W2TeO9 in Cmmm, no. 65 by HSE06@PBE => calculated band gap 2.26 eV